Relaxed structures from a DFT study of Be on In's site next to Mg on In's site in InP (F-43m)

They can include metastable forms, forms that only their symmetry keeps from distorting, and reference structures, such as a clean host or a free molecule. Many lattices were held, and may come from another functional. Learned potentials proposed many of the starting structures, and made any amorphous part.

A supercell with the defect (1 Be, 106 In, 1 Mg and 108 P atoms), relaxed in r2SCAN:
216
Lattice="0 0 17.7201 0 17.7203 0 -17.7203 0 0" pbc="T T T"
In -14.802 2.922 0.042
In -2.962 2.932 0.038
In -14.764 8.873 0.001
In -11.813 11.823 0.003
In -0.011 11.828 0.01
In -5.814 0.046 0.08
In -3.035 14.773 0.099
P -4.467 13.141 1.422
P -16.291 1.454 1.503
P -10.327 1.47 1.47
P -13.295 4.415 1.476
P -7.364 4.416 1.482
P -1.47 4.444 1.47
P -16.232 7.378 1.467
P -10.354 7.37 1.482
P -4.436 7.384 1.47
P -7.414 10.306 1.481
P -1.464 10.306 1.464
P -13.309 10.368 1.486
P -10.326 13.305 1.474
P -16.312 13.36 1.491
P -13.299 16.248 1.476
P -7.345 16.247 1.47
P -4.27 1.401 1.619
P -2.147 16.161 2.145
In -14.785 0.011 2.942
Be -2.943 0.338 2.949
In -11.818 2.936 2.946
In -5.815 2.954 2.909
In -8.851 5.897 2.948
In -2.939 5.919 2.939
In -2.945 11.764 2.946
In -14.81 11.86 2.946
In -8.822 11.858 2.948
In -11.828 14.767 2.941
In -5.781 14.77 2.855
In -8.866 17.683 2.93
In -0.036 2.936 2.963
In -14.769 5.896 2.951
In -17.707 8.844 2.954
In -5.911 8.849 2.952
In -11.812 8.886 2.951
In -0.1 14.774 3.034
P -3.746 16.163 3.745
P -1.617 1.408 4.273
P -13.296 1.473 4.431
P -7.388 1.507 4.361
P -16.258 4.424 4.425
P -10.343 4.427 4.417
P -4.43 4.463 4.429
P -13.273 7.376 4.419
P -7.394 7.384 4.432
P -1.47 7.384 4.436
P -16.209 10.307 4.423
P -4.436 10.318 4.436
P -10.315 10.37 4.418
P -13.3 13.3 4.428
P -7.299 13.358 4.396
P -10.348 16.244 4.424
P -16.269 16.257 4.423
P -1.422 13.142 4.466
In -0.079 0.048 5.813
In -2.911 2.957 5.817
In -2.857 14.77 5.78
In -11.825 0 5.904
In -14.776 2.956 5.901
In -8.874 2.97 5.9
In -17.712 5.906 5.909
In -11.81 5.907 5.907
In -5.908 5.92 5.907
In -14.737 8.844 5.91
In -2.952 8.849 5.91
In -8.861 8.876 5.901
In -11.813 11.823 5.899
In -5.894 11.827 5.893
In -14.789 14.779 5.892
In -8.857 14.759 5.86
In -17.665 11.724 5.955
In -6.1 0.251 6.096
P -16.284 1.469 7.337
P -4.397 13.357 7.299
P -1.47 16.246 7.343
P -10.335 1.474 7.378
P -4.362 1.503 7.386
P -13.29 4.428 7.38
P -7.378 4.424 7.378
P -1.481 4.418 7.365
P -16.236 7.384 7.389
P -10.331 7.388 7.38
P -4.433 7.383 7.394
P -13.278 10.343 7.383
P -1.481 10.307 7.412
P -7.373 10.354 7.373
P -16.233 13.284 7.385
P -10.324 13.304 7.371
P -13.303 16.244 7.377
P -7.373 16.217 7.374
In -14.796 0.009 8.832
In -17.718 2.953 8.846
In -2.948 11.857 8.821
In -17.718 14.774 8.839
In -11.82 14.77 8.849
In -8.872 0.004 8.872
In -11.821 2.953 8.865
In -5.9 2.968 8.871
In -14.764 5.9 8.867
In -8.858 5.906 8.858
In -2.948 5.898 8.852
In -17.715 8.84 8.886
In -11.81 8.862 8.862
In -5.901 8.875 8.86
In -14.757 11.817 8.865
In -8.855 11.822 8.853
In -5.86 14.758 8.857
In -2.929 17.681 8.865
P -13.307 1.471 10.329
P -7.378 1.474 10.334
P -1.471 1.469 10.326
P -16.245 4.42 10.339
P -10.335 4.428 10.335
P -4.417 4.425 10.341
P -13.288 7.385 10.338
P -7.379 7.388 10.331
P -16.24 10.339 10.343
P -10.331 10.344 10.331
P -4.418 10.369 10.315
P -13.286 13.297 10.34
P -7.371 13.304 10.323
P -1.473 13.304 10.325
P -16.248 16.247 10.328
P -10.341 16.24 10.34
P -4.424 16.243 10.348
P -1.482 7.372 10.353
In -17.717 -0.001 11.821
In -11.825 0.008 11.824
In -5.904 -0.001 11.825
In -14.779 2.94 11.83
In -2.946 2.936 11.817
In -8.865 2.953 11.821
In -17.718 5.896 11.826
In -11.815 5.905 11.814
In -5.907 5.904 11.808
In -14.766 8.857 11.821
In -8.862 8.861 11.809
In -2.951 8.886 11.813
In -11.813 11.815 11.812
In -5.9 11.822 11.811
In -0.004 11.822 11.813
In -14.774 14.772 11.815
In -8.85 14.77 11.819
In -2.941 14.765 11.826
P -16.253 1.469 13.314
P -10.329 1.471 13.306
P -4.431 1.472 13.295
P -13.291 4.425 13.29
P -7.38 4.427 13.29
P -1.477 4.416 13.293
P -16.243 7.381 13.299
P -10.338 7.384 13.288
P -4.418 7.374 13.273
P -13.291 10.342 13.291
P -7.384 10.342 13.277
P -1.486 10.368 13.309
P -16.255 13.299 13.296
P -10.341 13.297 13.286
P -4.429 13.298 13.299
P -13.302 16.247 13.301
P -7.377 16.244 13.302
P -1.477 16.247 13.297
In -5.91 8.842 14.735
In -8.832 0.009 14.796
In -2.942 0.01 14.784
In -11.831 2.94 14.779
In -0.043 2.922 14.799
In -5.901 2.955 14.776
In -14.777 5.887 14.777
In -8.867 5.9 14.764
In -2.951 5.895 14.77
In -11.822 8.856 14.765
In -0.001 8.873 14.764
In -14.769 11.823 14.768
In -8.866 11.816 14.756
In -2.947 11.86 14.81
In -17.714 14.788 14.789
In -11.816 14.773 14.773
In -5.892 14.777 14.787
In -14.806 17.683 14.805
P -16.247 4.402 16.246
P -10.34 4.42 16.244
P -13.299 7.381 16.243
P -7.389 7.383 16.236
P -1.468 7.378 16.232
P -10.343 10.339 16.24
P -4.423 10.306 16.208
P -16.25 10.354 16.249
P -7.386 13.283 16.233
P -10.329 16.247 16.247
P -13.315 1.469 16.253
P -7.337 1.468 16.284
P -1.502 1.453 16.288
P -4.424 4.421 16.259
P -13.297 13.299 16.254
P -1.492 13.361 16.311
P -16.311 16.258 16.309
P -4.424 16.256 16.268
Mg -17.637 0.153 17.636
In -11.822 0 17.717
In -8.846 2.953 17.717
In -17.71 5.9 17.709
In -11.827 5.895 17.717
In -5.909 5.904 17.711
In -8.888 8.838 17.715
In -2.954 8.844 17.706
In -5.957 11.722 17.665
In -14.79 14.788 17.713
In -8.84 14.774 17.717
